Computed values

crystal & symmetry & case & method & m$_h$* (harmonic average over directions) [m₀] & E$_{strain}$ [meV atom⁻¹] & axial stress under uniaxial loading (tensile positive) [GPa] \\
\hline
Mg3ZnO4 & Imm2 & +2% uniaxial strain along [100], other dimensions held & PBEsol & 1.849 & 2.432 & 3.417 \\